Calculations on the reaction Al(N(CH3)2)2Cl* → Al(N(CH3)2)Cl* + N(CH3)2* on Al/Ni-terminated NiAl(110) with rev-vdW-DF2 (remark: close to its periodic image, so may depend on the cell's size) yield an Al-N bond length in the transition state (breaking bond) of 3.20 Å, a modulus of the imaginary harmonic frequency of the transition structure on a rigid slab of 47 1/cm, a Bader charge on the adsorbate in the transition state (net) of -0.52 e and a zero-point vibrational energy correction to the forward reaction barrier of -0.06 eV. Calculations on an O atom (of a hydroxyl; neighbours Zn at 1.96 Å (which has 4 O), Zn at 2.03 Å (4 O), In at 2.46 Å (4 O); H at 0.976 Å; 0.98 Å from the defect) at interstitial H (charge -1; as a hydroxyl; nearest metals Zn at 2.3 Å, Zn at 2.4 Å, Zn at 2.4 Å, Zn at 2.5 Å and In at 2.8 Å) in amorphous indium-zinc oxide (1:5 In:Zn) with HSE06 on r2SCAN geometries (remark: such values missed their lab check; a learned potential made the glass; it may ionize in a larger cell; metals trap two of the electrons, and in HSE06 such forms are almost never as stable as charge +1) yield a ¹⁷O quadrupole coupling C_Q (eQV_zz/h) of -5.57 MHz and a quadrupolar asymmetry parameter ηQ of 0.80. Calculations on La2O3 in P-3m1 (A-type structure, in tension along [0001], other stresses relaxed) with r2SCAN yield an interatomic distance of the most elongated La-O neighbor pair at 0% strain in tension of 2.449 Å, an interatomic distance of the most elongated La-O neighbor pair at 1% strain in tension of 2.464 Å, an interatomic distance of the most elongated La-O neighbor pair at 2.5% strain in tension of 2.488 Å, an interatomic distance of the most elongated La-O neighbor pair at 5% strain in tension of 2.535 Å, an interatomic distance of the most elongated La-O neighbor pair at 7.5% strain in tension of 2.590 Å and an interatomic distance of the most elongated La-O neighbor pair at 10% strain in tension of 2.663 Å. Calculations on an O atom (bonded to 1 In and 2 Zn; 3.60 Å from the defect) at interstitial H (charge +1; as a hydroxyl; nearest metals Zn at 2.4 Å, In at 2.7 Å, In at 2.9 Å, Zn at 2.9 Å and In at 2.9 Å) in am-InGaZnO4 with HSE06 on r2SCAN geometries (remark: such values missed their lab check; a learned potential made the glass; includes a lasting rearrangement of the glass) yield a ¹⁷O quadrupole coupling C_Q (eQV_zz/h) of 5.48 MHz. Calculations on the gas-phase dissociative ionization e⁻ + PH2(SiMe3) → PH(SiMe3) + H⁺ + 2 e⁻ with CCSD(T)//ωB97X-D3(BJ) (remark: not checked against measurements) yield a thermodynamic energy threshold E_thr at 0 K of 17.07 eV. With rev-vdW-DF2, we obtain for H2O adsorbed on CH2CHCH2-precovered Mo(110) with 2.7 CH2CHCH2 per nm² (surface cell area 1.12 nm²) a net Bader charge of the adsorbate of -0.07 e, a Δφ on adsorption of -0.12 eV and a largest harmonic frequency of the adsorbed species of 3585 1/cm. Calculations on the dissociation of gas-phase SF5Cl⁺ into SF4Cl⁺ and F with ωB97M-V//ωB97X-D3(BJ) (remark: not checked against measurements) yield a dissociation energy D_0 of 1.37 eV. Calculations on one Cl2 molecule in densified amorphous SiO2 (at one cell's bottleneck, in a ring of 8 Si and 8 O atoms, centred 2.12 Å from the nearest atom of the undisturbed glass, closest contact Cl to O 2.65 Å) with r2SCAN+rVV10 (remark: the glass is a bond-switching model; for the intact gas, which may also react with the glass; a lower path may be missing) yield a hop length of 2.8 Å, a max net atomic shift over the hop (glass atoms only) of 0.7 Å, an activation energy for that single hop out of the shallower well (coarser computational settings) of 0.84 eV and a diffusion barrier of that individual hop from its more stable site, with coarser settings of 1.61 eV. With DD-PBE0 on HSE06 geometries, we obtain for a B–C defect pair (B(C)–C(i)) in 4H-SiC in No. 186 (4H polytype, charge 0, spin 1/2, on the quasi-cubic site of C, about Cs symmetry, nucleus: Si with 3 C at 1.86 to 1.88 Å and 1 B at 1.90 Å, 2.56 Å from the atom with the most spin) (remark: this charge is never the stable one) a spin density integrated over the atom's Voronoi cell of 0.069 electrons. With binary-encounter-Bethe (BEB) theory on Hartree-Fock orbitals with an ωB97M-V threshold, we obtain for gaseous TiCl3(OH) (name: trichloro(hydroxo)titanium) (remark: not checked against measurements; Hartree-Fock's electronic state may differ from DFT's) an electron-impact ionization rate constant (Maxwellian EEDF, Te = 2 eV) of 1.5e-16 m³/s, an electron-impact ionization rate constant (Maxwellian EEDF, Te = 3 eV) of 1.7e-15 m³/s, an electron-impact ionization rate constant (Maxwellian EEDF, Te = 5 eV) of 1.4e-14 m³/s and an electron-impact ionization rate constant (Maxwellian EEDF, Te = 10 eV) of 8.4e-14 m³/s. Calculations on gaseous SbCl3(OH2) (name: aquatrichloroantimony) with CCSD(T)//ωB97X-D3(BJ) (remark: not checked against measurements) yield an ionization energy without geometry relaxation of 10.27 eV, an adiabatic IP of 9.65 eV, a vertical first electron affinity of 0.25 eV, an adiabatic electron affinity (optimised anion fragmented but still loosely held together) of 1.91 eV and a vertical electron detachment energy of the weakly bound anionic fragment complex of 3.95 eV. With r2SCAN-D4/SMD//B3LYP-D4 with no outer waters, we obtain for the aqueous conversion of [TaOF3(OH)(H2O)]⁻ (distorted octahedral, singlet) to [TaOF3(OH)]⁻ (square pyramidal, singlet) (balanced with H2O(l)) (remark: not checked against measurements) a standard-state Gibbs free energy change (25 °C) of 14.3 kJ mol⁻¹. With rev-vdW-DF2, we obtain for cyclo[C(CH2CH3)CH2CH2CH2CH] adsorbed on Co(0001) a smallest bond length between C of the adsorbate and Co of the surface of 2.07 Å and a maximum C-C bond length within the adsorbate of 1.54 Å. Calculations on the reaction O-H* + Ru(EtCp)(NC4H4) → O-Ru(NC4H4)* + EtCpH (Ru(EtCp)(NC4H4) = (ethylcyclopentadienyl)(pyrrolyl)ruthenium) on hydroxylated m-ZrO2(-111) slab carrying 4.5 bridging OH per nm² (1.33 nm² supercell) with ωB97M-V//r2SCAN+rVV10 (remark: r2SCAN+rVV10 missed its lab check on barriers; a higher saddle may lie on the way) yield an activation energy Ea referenced to the adsorbed state of 2.64 eV and an ETS relative to the separated reactants of 0.84 eV. Calculations on H interstitial in amorphous In-Ga-Zn-O (In:Ga:Zn = 4:1:1) (averaged across samples, EF at the CBM, relative to half the H2 energy) with r2SCAN (remark: a learned potential made the glass; the activation energy is too high, to judge by measurements) yield an E_f + Em (lowest formation energy, long-range migration barrier), q = +1 of -0.21 eV. With PBEsol, we obtain for Mn migration by the vacancy mechanism in Ta in Im-3m (path: the lowest for long-range travel, on Ta's site, paired with a vacancy of Ta) an activation barrier for hopping of 1.62 eV. With CCSD(T)//ωB97X-D3(BJ), we obtain for the Br⁻ + TiO⁺ ion-pair channel of gas-phase TiOBr under electron impact (remark: not checked against measurements; some of this molecule's thresholds have a large triples correction) a thermodynamic energy threshold E_thr at 0 K of 7.61 eV. With RPBE, we obtain for Cu self-diffusion along the coincidence interface of Cu(111) with N-terminated TiN(111) (matched at 4:3 surface cells, rotated by 30°, TiN strained by -2.4% and -2.4%) (remark: the same calculation in r2SCAN missed its lab check; an idealized interface; may depend on the cell's width) a copper vacancy formation energy of 0.18 eV and a Cu self-interstitial formation energy of 1.92 eV. Calculations on the gas-phase ion-pair formation e⁻ + Pd(hfac) → Pd⁺ + hfac⁻ + e⁻ (hfac: hexafluoroacetylacetonato) with B2GP-PLYP-D3(BJ)//ωB97X-D3(BJ) (remark: not checked against measurements) yield a thermodynamic energy threshold E_thr at 0 K of 7.24 eV. With transition-state theory on optB88-vdW//r2SCAN+rVV10, we obtain for the reaction Ru(PhEt)(Et-chd) → Ru(PhEt)* + Et-chd* (Ru(PhEt)(Et-chd) = (1-ethyl-1,4-cyclohexadiene)(ethylbenzene)ruthenium) at a full inhibitor layer of pyridine (bound by pyridine → C5H4N* + ½ H2; 4.5 per nm²), less one molecule per cell, on bare (100) face of TiN (supercell area 1.78 nm², p_gas = 10 Pa) (remark: not checked against measurements; from a constrained structure, not a true saddle; with estimated vibrations) a lg of the reactive collision probability at the surface at 250 °C of -40.1. With B2GP-PLYP-D3(BJ)//ωB97X-D3(BJ), we obtain for gaseous CH2(SiH3)2 (name: 1,3-disilapropane) an ionization energy without geometry relaxation of 10.95 eV and an adiabatic IP of 9.91 eV. Calculations on a F–H defect pair (F(O)–H(i)) in bixbyite Y2O3 (lowest-energy configuration for each charge state) with HSE06 (remark: the supercell may bias an open shell's anisotropy; not checked against measurements) yield a (dE_f/dε_∥)_min over orientations, (001) biaxial strain, tension positive, q = -1, EF = E_VBM of -74 meV/%, a maximum dE_f/dε over defect orientations for biaxial tensile strain in the (001) plane, q = -1, EF at the VBM of -46 meV/%, a strain sensitivity of the defect formation energy under [110] uniaxial tensile stress, signed minimum over orientations (q = -1, Fermi level at VBM) of -40 meV/% and a formation energy change per unit tensile strain under [110] uniaxial stress, highest value over orientations, q = -1, EF at the valence band maximum of 3 meV/%. Calculations on a W interstitial (W(i)) in ferroelectric LiTaO3 (chemical potentials referenced to the elemental phases) with HSE06 (remark: a lower state may be missing; the guest may have taken a host atom's site; a hybrid suits this metal reservoir poorly; not checked against measurements) yield a formation energy at the VBM for charge state +5 of -14.97 eV, a formation energy at the VBM for charge state +4 of -11.59 eV, a formation energy at the VBM for charge state +3 of -7.73 eV and a formation energy at the VBM for charge state +2 of -3.50 eV. With LDA on rescaled PBEsol geometries, we obtain for the [010]-oriented step edge on the aluminum-terminated (100) face of RuAl in No. 221 (vicinal (201), terrace width = 6.0 Å, step height = 1 layer, unreconstructed, minimum-energy edge termination (PBEsol, midpoint μ), CN_min = 6 (Al), Al excess vs bulk + terraces = 0.5 atoms/period) (remark: such dipoles came out smaller than the few measured ones) a step-induced dipole moment μ per edge repeat (μ > 0 lowers the work function) of -0.385 D.